formula & system & theory & remark & result \\
\hline
Si(100)-(2×1):H with one H on each dimer atom & etch step (*O)2(*SiH)SiF + HF(g) → (*O)2SiF2 + *SiH2 (HF breaking the Si-Si dimer bond; O inserted in two of its back bonds), 1.18 nm² surface cell & rev-vdW-DF2//r2SCAN+rVV10 & not checked against measurements & adsorption energy of the unreacted molecule (negative = exothermic) -0.25 eV; E(product) − E(separated reactants) -1.81 eV \\
α-cristobalite SiO2(101) with single silanols (one OH per surface Si) at 4.9 per nm² & reaction O-Zr(NMe2)3* + NH3 → O-Zr(NH2)(NMe2)2* + HNMe2 (co-reactant's ligand exchange; following O-H* + Zr(NMe2)4 → O-Zr(NMe2)3* + HNMe2; the grafted Zr is bonded to one O and one OH of the surface), 1.63 nm² surface cell & ωB97M-V//r2SCAN+rVV10 & not checked against measurements & precursor-state adsorption energy before reaction (negative = bound) -0.76 eV; energy of reaction from isolated reactants to isolated products, at the best site identified -0.03 eV \\